| Formula | Space group | Case | Method | Density of states within about 0.4 eV of the Fermi level [states/eV per atom] |
|---|---|---|---|---|
| Cs4Os8O23N | C2 | - | r2SCAN meta-GGA | 0.510 |
| ordered NbW0.5Mo0.5Se4 | Pmm2 | point defect Va(Nb)[0] (site 1 of 2), 24-atom cell | r²SCAN+D3(BJ) | 0.397 |